First-principles data

1. BaZn2Al in R3m: MACE-MPA-0 (machine-learned potential) heat of formation -0.17 eV atom⁻¹